DFT results

| crystal | case | method | DOS within ~0.2 eV of EF [states/eV per atom] |
|---|---|---|---|
| intermetallic RuRh8 | (100) film, ~8 Å thick ({110} of the parent cubic lattice) | HSE06 | 0.762 |